Calculated properties

crystal  theory  segregation energy per defect [eV]  boundary energy [J/m²]  excess volume [Å]
Σ19(331) grain boundary in Cu with S in hole 1 and S in hole 2, in a 2-fold cell  PET-MAD (a learned potential, grain ang: 18, relaxed ang: 13)  -0.732  0.0659  1.21